Calculated properties

## FeTaO$_2$Se$_2$ [P2/m, #10], -0.75% [001] uniaxial strain
PBEsol results
net spin moment: 0.00 μ_B/atom